Computed values

HSE predicts that the magnesium–vacancy complex (Mg$_{\mathrm{Hf}}$–V$_{\mathrm{O}}$) in baddeleyite-type hafnium oxide (charge +1, spin 1/2, on the O site with 3 Hf at a mean 2.08 Å, about C1 symmetry, nucleus: Hf with 7 O at 2.04 to 2.28 Å, 2.28 Å from the atom with the most spin) (remark: this charge is never the stable one; the isotropic part lacks core polarization) has a ¹⁷⁷Hf isotropic hyperfine parameter a$_{iso}$ of -15.7 MHz and a dipolar ¹⁷⁷Hf hyperfine coupling constant T (A∥ = a$_{iso}$ + 2T) of -0.23 MHz.